First-principles data

Formula, Symmetry, System, Method, Remark, Result
InN, -, Mo_{i} center, HSE, the guest may have taken a host atom's site; this charge state isn't settled, "distance from the Mo atom to its nearest neighbour, N (charge +6) 1.83 Å"
ScAl7N8, Cm, "Mo on Sc's site, an ordered alloy", DD-RSH-CAM, -, "distance from the Mo atom to its nearest neighbour, N (charge 0) 2.00 Å; displacement of the Mo atom from the lattice site (charge 0) 0.14 Å; distance from the Mo atom to its nearest neighbour, N (charge -1) 2.06 Å; displacement of the Mo atom from the lattice site (charge -1) 0.14 Å; distance from the Mo atom to its nearest neighbour, N (charge -2) 2.16 Å; displacement of the Mo atom from the lattice site (charge -2) 0.27 Å"
wurtzite GaN, P63mc, Mo on Ga's site, HSE, -, "distance from the Mo atom to its nearest neighbour, N (charge +3) 1.85 Å; displacement of the Mo atom from the lattice site (charge +3) 0.03 Å; distance from the Mo atom to its nearest neighbour, N (charge +2) 1.90 Å; displacement of the Mo atom from the lattice site (charge +2) 0.06 Å; distance from the Mo atom to its nearest neighbour, N (charge +1) 1.95 Å; displacement of the Mo atom from the lattice site (charge +1) 0.08 Å"
Al7BN8, Cm, "Mo on Al's site, an ordered alloy, on the 4b site with 4 N neighbours at a mean 1.90 Å", HSE, -, "distance from the Mo atom to its nearest neighbour, N (charge -3) 2.12 Å; displacement of the Mo atom from the lattice site (charge -3) 0.33 Å"
sinoite (Si2ON2), -, Mo_{i} center, HSE, -, "distance from the Mo atom to its nearest neighbour, N (charge -4) 2.32 Å"
GaAl7N8, Cm, "Mo on Ga's site, an ordered alloy", r²SCAN, this charge state isn't settled, "distance from the Mo atom to its nearest neighbour, N (charge 0) 2.05 Å; displacement of the Mo atom from the lattice site (charge 0) 0.13 Å"
monoclinic Al7InN8, Cm, "Mo_{In} center, an ordered alloy", r²SCAN, -, "distance from the Mo atom to its nearest neighbour, N (charge 0) 1.98 Å; displacement of the Mo atom from the lattice site (charge 0) 0.19 Å; distance from the Mo atom to its nearest neighbour, N (charge -1) 2.04 Å; displacement of the Mo atom from the lattice site (charge -1) 0.18 Å"